DFT results

crystal; symmetry; system; theory; remark; result
Al2CaO4; P21/m, monoclinic; Re-for-Al substitution (site 1 of 2), site fraction 1/8; LDA; doubtful: it includes the strain energy of another functional's geometry; substitution energy 7.5 eV
CaWO4; I41/a; Bi substituting for Ca, 25% Bi; LDA; doubtful: the moment doesn't fit the electron count, so bands are partly filled on this k-mesh; "total spin moment ms of the cell 0.814 μ_B; maximum site-projected spin moment 0.340 μ_B"
ZnAg4Ca5; P4/mmm, tetragonal; (1 0 1) facet, 7.2-Å-thick slab; r²SCAN; -; electronic DOS in a window of about ±0.2 eV centered on the Fermi energy 0.590 states/eV per atom
InSn; Pmmn; (001) surface, 13.4 Å film; r²SCAN; -; "average nearest-neighbour interatomic distance 3.141 Å; geometric slab thickness excluding atomic radii 11.44 Å; smallest interatomic separation 3.126 Å"
Sn2Ge8Se5STe4; Amm2, orthorhombic; -; PBEsol; -; volume 25 Å³/atom
Co3PtNi2; -; (001) film, about 10 Å thick, with Ru for the outermost Co; PBEsol; -; magnetization M 1.1 μB/atom
NiPtFe2; I4/mmm, tetragonal; neutral Fe vacancy defect, 32-atom cell, μi = μi(pure element); HSE06; doubtful: it includes the strain energy of another functional's geometry; ΔEf 1.2 eV
Zn5HgS4Te2; R3, rhombohedral; neutral S vacancy defect (site 2 of 2), 24-atom cell, μi = μi(pure element); LDA; doubtful: it includes the strain energy of another functional's geometry; ΔEf 3.1 eV
SnPb3MgS5; Cm, monoclinic; neutral interstitial Mg, 30-atom cell, μi = μi(pure element); r2SCAN+rVV10; -; ΔEf 0.2 eV
Pt2S3Se; -; vanadium-for-Pt substitution (site 3 of 3) in a sheet, site fraction 1/12; HISS; -; "computed largest spacing between adjacent energy levels near the Fermi level 1.902 eV; computed occupied-unoccupied gap 1.902 eV; total spin moment ms of the cell 1 μ_B; maximum site-projected spin moment 1.117 μ_B"
Ni2Zr2GeSb; Fdd2, orthorhombic; -; HISS; -; electronic DOS in a window of about ±0.4 eV centered on the Fermi energy 0.285 states/eV per atom
Ti2HfGeO8; Immm, orthorhombic; (0 1 0) facet, 9.7-Å-thick slab; HISS; -; computed band-gap energy 3.8 eV
WV3Ta2; R-3m, rhombohedral; -; PBEsol; -; electronic DOS in a window of about ±0.4 eV centered on the Fermi energy 0.766 states/eV per atom
InCdTlBr6; -; film, in (11-20) orientation,, approximately 10 Å thick, with I on the outermost Br sites; LDA; -; electron affinity 4.3 eV
NbAlSrO5; C2/c, monoclinic; neutral interstitial Sr, 32-atom cell, μi = μi(pure element); PET-OMat-S (machine-learned potential); -; ΔEf 0.7 eV
SrCa2Pd2; P4/mbm; Ni substituting for Pd, 1 in 12; r2SCAN+rVV10; -; electronic DOS in a window of about ±0.4 eV centered on the Fermi energy 0.417 states/eV per atom